formula	space group	case	functional	remark	result
Ba2YMgSb3	#194	temperature: 600, bands: hse06, carriers: electrons, doping: 19	AMSET without the carriers' screening of phonons (r²SCAN's bands fitted to HSE06's, with spin-orbit coupling)	-	mobility of electrons at 600 K by AMSET 18 cm²/(V s); mobility of electrons at 600 K by AMSET along the second-best axis 26 cm²/(V s); share of polar phonons in the pure crystal's scattering of electrons at 600 K 96 %; rate at which polar phonons scatter electrons in the pure crystal at 600 K 197.3 per ps; mobility with 10¹⁹ electrons per cm³ at 600 K by AMSET 18 cm²/(V s); conductivity with 10¹⁹ electrons per cm³ at 600 K by AMSET 34 S/cm
ZnGaNOF6	#143	-	HSE06+D3	-	volume 13.7 Å³/atom
AgCd3	P-6m2	-	r²SCAN	-	calculated band gap 0.00 eV
Na2MgMnF6	P21/c	-	r²SCAN+U	the magnetic order is undecided	largest atomic moment 4.25 μB; magnetisation 0.49 T; lead of parallel spins over the best other order 0.0 meV per magnetic atom